Calculated properties

TlAsTe2 (R3m) by PET-OMAD-S (machine-learned potential) (remark: without LO-TO splitting) → highest Γ-point phonon frequency 175 cm^-1